Computed values

crystal & space group & method & ε$_1$ at 633 nm & imaginary part of the dielectric constant at a wavelength of 633 nm \\
\hline
InCa$_4$Si$_3$ & #25 & r2SCAN & 8.1 & 13 \\
Ag5Al7 & Pmm2 & r2SCAN & -26 & 23 \\
Bi$_3$Sn$_3$La$_2$ & #47 & r2SCAN+rVV10 & -11 & 22 \\
NiMg$_2$Si & #194 & r2SCAN & 7.3 & 17 \\
Ga$_5$IrSc$_2$ & #139 & r2SCAN & -1.4 & 24 \\
ordered Mg$_{0.7}$Zn$_{0.3}$ & #186 & r2SCAN & -30 & 20 \\
GaZn$_4$Ag$_3$Sr$_2$ & #115 & r2SCAN & -19 & 17 \\
niobium arsenide & #187 & r2SCAN & 8.7 & 23 \\
Pt$_2$HfSc & #63 & r2SCAN & -6.6 & 16 \\
Pd$_7$ScGe$_2$ & #139 & r2SCAN & 2.8 & 26 \\
BiAu$_6$CuBa$_2$ & #12 & r2SCAN & -6.9 & 17 \\
SnPt$_6$Pd & #123 & r2SCAN & -8.3 & 25 \\